We ran r2SCAN on PdBaBN [P4/nmm, no. 129] (on the lattice of CaPdBN) and found that its mean distance to the closest neighbouring atom is 1.863 Å and its average of the 5 shortest interatomic distances from the Ba site is 2.658 Å.
When Ni4SiGe [Pmn2_1, no. 31] is calculated with PBEsol, the volume per atom is 11 Å³ per atom.
We ran r2SCAN on CuHSe [Ama2, no. 40] and found that its photon energy at which the absorption coefficient reaches 10 μm⁻¹ is 2.018 eV, its reflectance (589 nm) is 32.35 %, its optical constant n at 589 nm is 3.497, its optical extinction coefficient at a wavelength of 589 nm is 0.674, its optical constant n at 193 nm is 2.351 and its optical extinction coefficient at a wavelength of 193 nm is 1.196.
In experiments on LaLuO3 (perovskite, Pnma), the optical gap is 5.6 eV. When lanthanum lutetium oxide [P3m1, no. 156] is calculated with HSE06@PBE, the calculated lowest direct bandgap is 6.095 eV.
When HgIrBa2N [P4/mmm, no. 123] is calculated with HISS, the calculated band gap Eg is 0.0 eV.
When GaZnFe4N2 [P-6m2, no. 187] is calculated with PBEsol (remark: doubtful: it relaxed to a cell whose proportions differ from the given one's by over 8%), the N(E) within ~0.2 eV of EF is 0.707 states/eV per atom, the spin polarization P close to the Fermi level is -27.71 %, the G_Hill is 82.59 GPa, the aggregate Young's modulus Y (VRH) is 216.5 GPa, the C11 is 308.5 GPa and the C12 is 137.8 GPa.
When In4Na4As3P [P1, no. 1] is calculated with PBEsol (remark: doubtful: the gap is so narrow that the bands may be inverted), the direction-averaged hole mass mh (harmonic mean) is 0.390 m₀.
When SbAlPAs [I4_1md, no. 109] is calculated with MS2 (remark: doubtful: it includes the strain energy of another functional's geometry), the ΔHf is -0.1 eV per atom.